Simulation summary

a free-standing (111) film of 4 cation layers cut from rhombohedral (R3) HfO2, indexed on a 5.1 × 5.1 × 5.1 Å cell, bare, faces named by its polarization as cut; r²SCAN+rVV10 (remark: not checked against measurements; the film left that phase as it relaxed, and what it became depends on the search); spacing between cation layers 1 and 2 (counted from the polarization's positive face) 2.971 Å; spacing between cation layers 2 and 3 (counted from the polarization's positive face) 2.982 Å; spacing between cation layers 3 and 4 (counted from the polarization's positive face) 2.970 Å
freestanding (010)-oriented ZrO$_{2}$ thin film 6 cation layers thick, cut from the ferroelectric orthorhombic Pca2_1 phase, top and bottom surfaces each losing 1 O per 27 Å² cell and gaining 2 Cl per O lost, polar direction c; r²SCAN+rVV10 (remark: not checked against measurements); spacing between cation layers 1 and 2 (counted from the surface, mean of both faces) 2.343 Å; spacing between cation layers 2 and 3 (counted from the surface, mean of both faces) 2.709 Å; spacing between cation layers 3 and 4 (counted from the surface, mean of both faces) 2.351 Å
freestanding Hf$_{0.5}$Zr$_{0.5}$O$_{2}$ membrane with (011) faces and 8 cation layers, derived from the monoclinic P21/c polymorph, Hf/Zr alternating plane by plane, after adsorption of 3 H$_{2}$O per side per 38 Å² cell; r²SCAN+rVV10 (remark: not checked against measurements; sensitive to the arrangement of H); spacing between cation layers 1 and 2 (counted from the face with the higher vacuum level) 1.608 Å; spacing between cation layers 2 and 3 (counted from the face with the higher vacuum level) 2.110 Å; spacing between cation layers 3 and 4 (counted from the face with the higher vacuum level) 1.581 Å; spacing between cation layers 4 and 5 (counted from the face with the higher vacuum level) 2.125 Å; spacing between cation layers 5 and 6 (counted from the face with the higher vacuum level) 1.581 Å; spacing between cation layers 6 and 7 (counted from the face with the higher vacuum level) 2.108 Å
free-standing θ-Al$_{2}$O$_{3}$(100) slab (C2/m) with 6 cation layers, 2×1 slab with H$_{2}$O adsorbed on both sides, 3 per 33 Å² on each, indexed to a 11.8 × 2.9 × 5.6 Å cell; r²SCAN+rVV10 (remark: not checked against measurements); spacing between cation layers 1 and 2 (counted from the surface, mean of both faces) 2.843 Å; spacing between cation layers 2 and 3 (counted from the surface, mean of both faces) 2.864 Å; spacing between cation layers 3 and 4 (counted from the surface, mean of both faces) 2.842 Å
unsupported (0001) slab of corundum-type α-Ga$_{2}$O$_{3}$ (space group R-3c) containing 10 cation layers, Miller indices referred to a 5.0 × 5.0 × 13.4 Å cell, clean surface; r²SCAN+rVV10 (remark: not checked against measurements); spacing between cation layers 1 and 2 (counted from the surface, mean of both faces) 1.780 Å; spacing between cation layers 2 and 3 (counted from the surface, mean of both faces) 2.302 Å; spacing between cation layers 3 and 4 (counted from the surface, mean of both faces) 2.260 Å; spacing between cation layers 4 and 5 (counted from the surface, mean of both faces) 2.230 Å; spacing between cation layers 5 and 6 (counted from the surface, mean of both faces) 2.238 Å
freestanding (210)-oriented film of rocksalt MgO (Fm-3m, 16 cation layers thick), (2×1) surface cell of 39 Å², 4 H$_{2}$O adsorbed per side; r²SCAN+rVV10 (remark: not checked against measurements); spacing between cation layers 1 and 2 (counted from the surface, mean of both faces) 0.911 Å; spacing between cation layers 2 and 3 (counted from the surface, mean of both faces) 0.979 Å; spacing between cation layers 3 and 4 (counted from the surface, mean of both faces) 0.921 Å; spacing between cation layers 4 and 5 (counted from the surface, mean of both faces) 0.938 Å; spacing between cation layers 5 and 6 (counted from the surface, mean of both faces) 0.933 Å; spacing between cation layers 6 and 7 (counted from the surface, mean of both faces) 0.940 Å
anatase TiO$_{2}$ (001) (bulk I41/amd, free-standing slab, 4 cation layers), bare surfaces; r²SCAN+rVV10 (remark: not checked against measurements); spacing between cation layers 1 and 2 (counted from the surface, mean of both faces) 2.315 Å; spacing between cation layers 2 and 3 (counted from the surface, mean of both faces) 2.405 Å